Calculated properties

Ta10Ge5Si (F222), neutral Ta vacancy (11-fold site), 32-atom cell by r2SCAN+SOC → density of electronic states g(E) within roughly 0.4 eV on either side of the Fermi level 0.309 states/eV per atom
K2NiO2 (No. 139) by r2SCAN+rVV10 → formation energy per atom -1.35 eV atom⁻¹
MgSc4C2S (P-6m2), neutral S-on-C antisite, 32-atom cell by DFT-HSE06 → density of electronic states g(E) within roughly 0.4 eV on either side of the Fermi level 0.390 states/eV per atom
TaNbO5 (P21/m), (010) surface, 9.6 Å film by DFT-r2SCAN → surface energy σ 0.88 J m⁻²
Si7C (I-42m), (100) surface, 10.3 Å film by TASK → ionisation energy 4.81 eV
Sr2Rh4AgSb3 (P-4m2) by optB88-vdW → density of electronic states g(E) within roughly 0.4 eV on either side of the Fermi level 0.662 states/eV per atom
MgP2 (No. 33) by DFT-PBEsol → ε(0) 9.7
KLaSiS4 (No. 4), Pb at the K position, substitution level 1/4 by AM05 → total magnetic moment per cell 1 μB, largest on-site spin moment 0.418 μB